r2SCAN predicts that the Co1 Fe5(150) surface [Cmmm] has a WF of 3.97 eV. r2SCAN gives a neutral Ge vacancy in MgIn2GeN4 [I-42m] a vacancy-induced change in total magnetic moment of 0.00 μ_B. r2SCAN+U predicts that O4 Ti2 V1 [Fdd2] has an E_f of -2.83 eV atom⁻¹. r2SCAN gives Rb2MoO4 [C2/m] an incompressibility of 29 GPa. HSE06 predicts that orthorhombic SrBi4Ti4O15 has a theoretical energy band gap of 4.09 eV. G0W0 from r2SCAN, with the vacuum from r2SCAN predicts that the Li2 O6 Sn1 Te1(0001) surface [P-31c] has an E_vac − E_CBM (G_0W_0) of 3.02 eV and an IP (G0W0, most stable surface) of 8.56 eV. r2SCAN, against HSE06's band edges predicts that a vanadium-for-molybdenum substitution in Ca1 Mo2 O7 [P21] has an E_C − E_D of 3.30 eV, an acceptor charge transition level referenced to the VBM of 1.80 eV and a deepest defect level measured from the nearest band edge of 1.80 eV. r2SCAN predicts that Ge1 K1 S4 Tb1 [P21] has an E_f of -1.47 eV atom⁻¹. r2SCAN+U predicts that O5 W2 [P2/m] has a net magnetic moment μ of 0.00 Bohr magnetons per atom. HSE06, as a correction to r2SCAN+rVV10 gives the Ba8 Nb4 O24 Ti3(11-20) surface [P3m1] (remark: a learned potential puts a cut that couldn't be used 0.31 J/m² lower) a HSE06 ionization potential of 7.02 eV and an electron affinity (EA) from the HSE06 hybrid functional of 3.45 eV. r2SCAN+rVV10, without spin-orbit coupling, over all directions predicts that SiTeS [P21/c] has a m_e* of 0.70 m_e. r2SCAN predicts that Cu2PS4 [I-42m] has a density of 3.49 g/cm^3, a formation energy with respect to competing phases of -3 meV per atom, a cohesive energy E_c of 3.61 eV atom⁻¹ and a DOS(E_F) of 0.69 per eV per atom. r2SCAN gives the Hf1 N5 Zr4(01-12) surface [R-3m] (remark: on (01−12), C next to Zr, H to N) a dissociative chemisorption energy of CH4 with fragments on neighbouring sites at the r²SCAN level of -0.20 eV. r2SCAN predicts that the Ac2 In1 Te1(211) surface [Fm-3m] has a γ_surf of 0.41 J/m2. r2SCAN gives Ge4 Sc2 Ti3 [P21/c] a density of 5.59 g/cm^3, a formation energy with respect to competing phases of -47 meV per atom, a cohesive energy E_c of 5.04 eV atom⁻¹ and a DOS(E_F) of 0.64 per eV per atom. r2SCAN predicts that the Ga3 Ni4 Y2(150) surface [Cmce] (spin-restricted) has a γ_surf of 1.49 J/m2. r2SCAN gives Ga8 Ge1 O14 [Pmc21] a volume of 12.8 Å³/atom. r2SCAN predicts that B1 Mg1 [Cmcm] has a net magnetic moment μ of 0.00 Bohr magnetons per atom. r2SCAN predicts that Nb5 V2 [I4/mmm] has a rigidity modulus of 32 GPa and a Young's modulus E of 91 GPa. r2SCAN+rVV10 gives As3 Cd2 P1 Pb2 [C2] a density of 6.46 g/cm^3, a formation energy with respect to competing phases of 133 meV per atom, a cohesive energy E_c of 2.71 eV atom⁻¹ and a DOS(E_F) of 0.00 per eV per atom. LDA gives N1 Zn1 Zr3 [Cmcm] an E_f of -1.08 eV atom⁻¹. r2SCAN+rVV10 predicts that the Nb2 O6 Rb1 Sr1(101) surface [P4/mmm] has a γ_surf of 1.43 J/m2. HSE06 predicts that Nd3CuSnS7 [P63] (remark: 4f levels left out) has a theoretical direct band gap of 2.82 eV. r2SCAN+rVV10 gives K3 S4 Sb1 [Cmc21] a net magnetic moment μ of 0.00 Bohr magnetons per atom.